Calculated properties

- HfCu$_{4}$Al$_{3}$ in P4/mmm: PBEsol softest optical mode frequency at q = 0 (negative if unstable) 73.75 cm-1
- B2 NiAl in Pm$\bar{3}$m: WC density of states within about 0.2 eV of the Fermi energy 0.415 states/eV per atom, average electron speed at the Fermi level 6.993 10⁵ m/s
- MgRh$_{2}$PdB in P4/mmm: PBEsol ΔE$_{f}$ -0.41 eV/atom
- beta-GaS in P6$_{3}$/mmc, uniaxial strain ∥ [11$\bar{2}$0]: +3%: LDA energy relative to the unstrained structure 5.768 meV per atom, applied uniaxial stress (σ > 0 for tension) 2.971 GPa
- AlTe in R$\bar{3}$m: rev-vdW-DF2 average volume per atom 31.5 Å3/atom
- BaCoAsO$_{6}$ in P312: SOGGA softest optical mode frequency at q = 0 (negative if unstable) 91.20 cm-1
- CaV$_{2}$O$_{6}$ in C2/m: PBEsol average volume per atom 14.9 Å3/atom
- TiRh$_{5}$ in Cmmm, uniaxial strain ∥ [001]: +2%: PET-MAD-S 1.6 (machine-learned potential) softest optical mode frequency at q = 0 (negative if unstable) 122.5 cm-1
- In2SSe2 in Imm2: PET-OMat-S (machine-learned potential) average volume per atom 30.2 Å3/atom
- YSc$_{3}$Al$_{4}$Ge$_{4}$ in Cm: PBEsol softest optical mode frequency at q = 0 (negative if unstable) 106.4 cm-1
- NiAuTe in F$\bar{4}$3m, using the NiCuTe cell parameters: WC density of states within about 0.2 eV of the Fermi energy 0.393 states/eV per atom, average electron speed at the Fermi level 7.814 10⁵ m/s, maximum spin magnetic moment on a single atom 0.000 μB
- MgBeZnTe$_{3}$ in P3m1: PBEsol elastic stiffness c13 28.50 GPa, elastic stiffness c33 96.67 GPa, elastic stiffness c44 14.92 GPa, Poisson's ratio (Voigt–Reuss–Hill average) 0.313, polycrystalline longitudinal sound velocity 3.891 km s⁻¹, polycrystalline transverse sound velocity 2.030 km s⁻¹
- Ga8TeSe7 in P3m1: B3LYP+SOC calculated minimum direct band gap 1.398 eV
- InAl4AsPSb3 in Cm: LDA (remark: doubtful: it includes the strain energy of another functional's geometry) mixing enthalpy with respect to Cm InAl$_{4}$As$_{2}$Sb$_{3}$ and Cm InAl$_{4}$P$_{2}$Sb$_{3}$ 0.378 meV per atom
- In$_{2}$AlGaSe$_{4}$ in C2: PET-MAD-S 1.6 (machine-learned potential) (remark: without LO-TO splitting) highest-frequency Γ mode without LO–TO splitting 386 cm-1
- MgZn4SeTe4 in Imm2: HSE06 calculated energy band gap 2.26 eV
- Y2AlC in R-3m: PET-OMat-S (machine-learned potential) isotropic shear modulus μ (Hill approximation) 39.05 GPa, aggregate Young's modulus Y (VRH) 96.45 GPa, elastic stiffness c11 129.3 GPa, elastic stiffness c12 36.06 GPa, elastic stiffness c13 23.89 GPa, elastic stiffness c33 120.7 GPa
- YRhAu$_{2}$ in P4/mmm: PET-OMAD-S (machine-learned potential) isotropic shear modulus μ (Hill approximation) 58.85 GPa, aggregate Young's modulus Y (VRH) 155.8 GPa, elastic stiffness c11 212.6 GPa, elastic stiffness c12 103.3 GPa, elastic stiffness c13 121.8 GPa, elastic stiffness c33 206.2 GPa
- chalcopyrite CdGeP$_{2}$ in I$\bar{4}$2d: RPA@r2SCAN ΔE$_{f}$ -0.14 eV/atom; vs experimental value: formation enthalpy = -97.2 kJ/mol, or -0.252 eV/atom
- Hf$_{2}$CrN$_{3}$ in Immm, biaxially strained by +0.75% in the (001) plane: HSE06 density of states within about 0.2 eV of the Fermi energy 0.174 states/eV per atom, spin polarization ratio near the Fermi energy -11.79 %, maximum spin magnetic moment on a single atom 2.944 μB, energy relative to the unstrained structure 2.139 meV per atom, average in-plane stress (tensile positive) 3.948 GPa
- In3Al2P2Sb3 in R3m, +1.5% uniaxial strain along [1-100]: HSEsol average volume per atom 28.3 Å3/atom
- MoPt$_{3}$Al$_{2}$ in P4/mmm: SevenNet-l3i5 (machine-learned potential) isotropic shear modulus μ (Hill approximation) 43.41 GPa, aggregate Young's modulus Y (VRH) 120.5 GPa, elastic stiffness c11 248.6 GPa, elastic stiffness c12 174.8 GPa, elastic stiffness c13 147.1 GPa, elastic stiffness c33 201.7 GPa
- Ti$_{2}$In in Cmcm: r2SCAN softest optical mode frequency at q = 0 (negative if unstable) 29.24 cm-1
- MgTiCu4In2 in P4/mmm: r2SCAN basal-plane ρ$_{e}$-ph at 300 K 21.29 uOhm cm, ρ$_{ph}$(300 K) along c 14.15 uOhm cm, λ 0.268, mean free path l$_{e}$ of conduction electrons at 300 K 9.613 nm